Y₂Au₂Zn₃ (C2/m) by HSE12 => average volume per atom 20 Å³/atom